First-principles data

(101)-oriented alpha-cristobalite SiO2 with 4.9 Q3 Si-OH surface sites per nm², band of the O-H stretch of OH bonded to Hf and Zr (one mode per cell) at the reacting site after the step Hf-O-H* + Zr(NMe2)4 → Hf-O-Zr(NMe2)3* + HNMe2 (earlier: HfCl4 binds at O-H and loses Cl as HCl, then H2O replaces the grafted group's Cl with OH, releasing HCl (three times)), 1.6 nm² cell by r²SCAN+rVV10 (remark: not checked against measurements; the product may have lower forms) → IR intensity per cell from the dynamic dipole normal to the surface 1.4 km/mol
Si(111) slab with a single H atom adsorbed on every top-layer atom, band of the C-C stretch of CH3 bonded to C (mixed with the N-C stretch of CH2 bonded to C and N; the lower in wavenumber of 2 such; 3 modes per cell) at the reacting site after the step Si-H* + Hf(NEtMe)4 → Si-Hf(NEtMe)3* + HNEtMe, 1.2 nm² cell by PBEsol (remark: not checked against measurements; the product may have lower forms) → IR intensity per cell from the dynamic dipole normal to the surface 1.6 km/mol